Computed values

orthorhombic SrGe₂, La_Sr center (9-fold site), 1 out of 8; DFT-r2SCAN; lattice constant a: 8.653 Å; lattice constant b: 6.592 Å; lattice constant c: 11.21 Å; mean distance from the doped site to its 9 nearest neighbours: 3.278 Å; change in volume per atom: -1.714 %
(101̄0) MgFe₂ surface (space group P6₃/mmc, no. 194), 4.1 Å slab; DFT-HSE06 (remark: doubtful: it includes the strain energy of another functional's geometry); surface energy: 1.23 J/m2
(112̄0) PtPdNi₂ surface (space group R3m, no. 160), 8.0 Å slab; DFT-r2SCAN; surface energy: 1.95 J/m2
MnFe3 (space group P63/mmc), (0001) surface, 3.9 Å film; TM; work function: 4.43 eV
Co₃Si (space group P6₃/mmc, no. 194), In_Si center, 1 out of 6; optB88-vdW; density of states within about 0.4 eV of the Fermi level: 1.384 states/eV per atom; spin polarisation near the Fermi level: -51.66 %; net spin moment of the cell: 18.71 μB; largest spin moment on one atom: 1.145 μB
In₃Ga₂N₅ (space group Cm, no. 8), V_In× center (site 1 of 3), 30-atom supercell; HSE12s; net spin moment of the cell: 3 μB; largest spin moment on one atom: 0.602 μB
(001) cotunnite-type MnF₂ surface (space group Pnma, no. 62), 13.7 Å slab; DFT-HSE06 (remark: not the ground state); largest spin moment on one atom: 4.426 μB
YZnPS, Se_S center in a sheet, 1 out of 8; DFT-r2SCAN (remark: doubtful); electron affinity: 5.07 eV
BaSn₂Te₃ (space group P1̄, no. 2); PET-OMAD-S (machine-learned potential) (remark: without LO-TO splitting); highest zone-center phonon: 150 cm-1
(010) Bi₃SbSe₆ surface (space group P2₁/m, no. 11), 4.1 Å slab; DFT-r2SCAN (remark: doubtful: it includes the strain energy of another functional's geometry); surface energy: 0.20 J/m2
ScHf3Ir12 (space group P4/mmm); DFT-HSE06; density of states within about 0.4 eV of the Fermi level: 0.599 states/eV per atom
Ti₄AlSiC₂ (space group P6̄m2, no. 187); DFT-r2SCAN; lattice constant a: 3.050 Å; lattice constant c: 13.26 Å